First-principles data

W$_2$Nb (space group Fmmm), biaxially strained by +0.8% in the (001) plane by PBE => lattice constant a 3.234 Å, lattice constant b 4.587 Å, lattice constant c 13.60 Å, density 15.17 g/cm³, mean distance to the nearest neighbour 2.753 Å, shortest distance from Nb to its first shell of neighbours 2.806 Å
In$_5$PSb$_4$ (space group R3m) by PBE => lattice constant a 4.601 Å, lattice constant c 56.38 Å, density 5.263 g/cm³, mean distance to the nearest neighbour 2.782 Å, shortest distance from P to its first shell of neighbours 2.591 Å, longest distance from P to its first shell of neighbours 2.744 Å